r2SCAN on r2SCAN+rVV10 geometries run on Ru(0001)-p(2×2)-O (θ = 1/4, hcp sites), C atom (bonded to H, 2 C and Ru; one of 5 alike) of intact adsorbed (2,4-dimethylpentadienyl)(ethylcyclopentadienyl)ruthenium, adsorbed at an areal density of 0.99/nm² finished: Q_Bader of C (ground state) = -0.12 e, QTAIM charge of C in the presence of the core hole, including the hole's charge = -1.20 e, ΔN_Bader of the adsorbate (core-hole state minus ground state, overestimates charge transfer) = 0.61, initial-state C 1s CLS range over like atoms (max − min) = 0.29 eV
scalar-relativistic r2SCAN run on pair of neutral Ru and Te atoms in vacuum, lowest electronic state found, unrestricted calculation finished: ⟨S²⟩ at 0.8 Å = 2.01, ⟨S²⟩ at 0.9 Å = 2.01, ⟨S²⟩ at 1 Å = 2.01, ⟨S²⟩ at 1.1 Å = 2.01, ⟨S²⟩ at 1.2 Å = 2.04, ⟨S²⟩ at 1.3 Å = 2.07
r2SCAN on HSE06 geometries run on alpha-quartz silicon(IV) oxide [P3221], Zr-vacancy pair (Zr_Si–V_O), charge -1, spin 1/2, about C1 symmetry, nucleus: Zr with 3 O at 1.98 to 2.01 Å, part of the defect and with the most spin finished: local spin population from Voronoi analysis = 0.619 electrons
ωB97M-V/SMD//B3LYP-D4 run on second intermediate in the aqueous cleavage of the Si-O bond of SiF3-OGe(OH)3 (a cluster model of SiGe's oxide) by acid hydrolysis with H3O⁺, 3 further explicit waters, etchant at 1 mol/L, associative path; at this point: adduct finished: Wiberg bond order (WBO) of the silicon–oxygen bond to the leaving group = 0.68, IAO net charge q(Si) of the central atom = 2.01 e, partial charge on the leaving oxygen from intrinsic atomic orbital analysis = -0.97 e
optB88-vdW//r2SCAN+rVV10 run on clean (001) surface of C54-type TiSi2, reaction aniline → C6H6N* + H* (by C-H scission), 1.57 nm² surface unit cell (remark: not checked against measurements; the slab has a lower form) finished: energy of the adsorbed products relative to the separated reactants = -1.32 eV
B2GP-PLYP-D3(BJ)//ωB97X-D3(BJ) run on O atom loss from gaseous YO(OH) to form Y(OH) (remark: not checked against measurements) finished: ΔE_diss(0 K) = 6.09 eV
r2SCAN run on RuAl [Pm-3m], Ag migration by the vacancy mechanism, on Al's site, paired with a vacancy of Al (remark: a structure wasn't relaxed in its final electronic state) finished: q_Bader(Ag) at the transition state = -0.77 e, m_Ag at the TS = 0.0 μB, relaxation volume ΔV_rel at the transition state = 7.2 Å3, d_min(Ag-Al) at the TS = 2.64 Å, d_min(Ag-Ru) at the TS = 2.65 Å
r2SCAN+rVV10//rev-vdW-DF2 run on the reaction Mo((CH3)3CN)2(N(CH3)2)2* → Mo((CH3)3CN)2(N(CH3)2)* + N(CH3)2* on Si-terminated tetragonal MoSi2(112) (remark: this method puts whole depositions too far uphill) finished: ΔE of reaction with adsorbates at infinite separation = -1.59 eV
PBE0-D3(BJ)//ωB97X-D3(BJ) run on gas-phase ion-pair formation e⁻ + SiF3(OPh) → SiF3⁻ + OPh⁺ + e⁻ (remark: not checked against measurements) finished: thermodynamic threshold energy at 0 K = 10.75 eV
r2SCAN run on a-GaZnO (Ga:Zn = 1:5), Ga atom (with a share of the trapped electrons; neighbours O at 1.83, 1.89 and 1.90 Å; nearest metal Zn at 2.60 Å; 1.55 Å from the defect) at an O vacancy (charge 0; the missing O was bonded to 1 Ga and 2 Zn; nearest metals Ga at 1.6 Å, Zn at 1.6 Å, Zn at 1.7 Å, Zn at 3.2 Å and Ga at 3.3 Å) (remark: not checked against measurements; a learned potential made the glass; with the core hole its sign may differ) finished: ΔE_B(Ga 1s, initial state) with respect to the pristine-film Ga average = 0.28 eV, initial-state Ga 1s core-level shift (CLS) from the same atom's binding energy in the pristine structure = 0.52 eV
r2SCAN+rVV10 run on GaN(0001) with a full mixed monolayer on the first-layer Ga atoms (75% NH2, 25% NH3), band of the scissor of NH2 bonded to Ga (the 4th highest in wavenumber of 4 such; 3 modes per cell), 1.0 nm² supercell (remark: the slab has an unscreened polarization field) finished: intensity-weighted average harmonic wavenumber = 1520 1/cm, harmonic wavenumber after deuteration (H → D) = 1120 1/cm
RPBE on r2SCAN geometries run on iridium interstitial in amorphous ZrB2, relaxed from the largest voids, site-averaged (remark: not checked against measurements; a learned potential made the glass) finished: solution energy with respect to elemental bulk Ir = -0.73 eV
PBEsol run on V_Cu on the Al–Cu-terminated C2/m CuAl(20-1) surface, outermost atoms shifted to the lowest minimum found at (1×1) periodicity, cell choice β = 125° (remark: the same calculation in r2SCAN missed its lab check on pure metals' adatoms; a lower path may exist; this form of the face wouldn't be stable in equilibrium) finished: activation energy for migration across [0-10] = 1.56 eV
ωB97M-V/SMD//B3LYP-D4 run on the first transition state in the aqueous cleavage of the Si-O bond of Si(OH)F2-OSiH3 (a cluster model of SiO2) by H3PO4 with H3O⁺, 3 further explicit waters, etchant at 1 mol/L, its parts already together, associative path; at this point: Si-O forms finished: Wiberg bond order (WBO) of the silicon–oxygen bond to the leaving group = 0.75, IAO net charge q(Si) of the central atom = 2.01 e, partial charge on the leaving oxygen from intrinsic atomic orbital analysis = -1.01 e, Wiberg bond index of the forming Si–O bond = 0.23
rev-vdW-DF2 run on gaseous Ir(cod)(C5H5), from the crystal with space group P21/c, 4 formula units per primitive cell, hypothetical packing copied from the Co analogue finished: permanent dipole moment = 0.74 D, mean distance between bonded iridium and carbon atoms = 2.202 Å
HSE06 on r2SCAN geometries run on amorphous In-Ga-Zn-O (In:Ga:Zn = 2:2:1), Zn atom (neighbours O at 1.94, 2.00, 2.03, 2.07 and 2.12 Å; nearest metal Ga at 2.72 Å; 3.64 Å from the defect) at interstitial H (charge 0; as H on metal; nearest metals Zn at 1.7 Å, Ga at 1.9 Å, In at 2.9 Å, Ga at 3.1 Å and In at 3.1 Å) (remark: a learned potential made the glass; the structure isn't a minimum in HSE06; the isotropic part lacks core polarization; this form is never the stable one in HSE06) finished: ⁶⁷Zn isotropic hyperfine parameter A_iso = -3.5 MHz, principal value of A(⁶⁷Zn) with the smallest magnitude = -1.9 MHz, ⁶⁷Zn hyperfine principal value (intermediate in magnitude) = -3.9 MHz, ⁶⁷Zn hyperfine tensor eigenvalue of greatest magnitude = -4.8 MHz